Computed values

Q: What does r2SCAN give for a substitutional C impurity at the O site neighboring a substitutional N impurity at the O site in monoclinic HfO2 (remark: the host may rearrange around C_O–N_O(+5); a level of C_O–N_O may be missing)?
A: The metastable transition level above valence band (+5/+4) is 2.32 eV.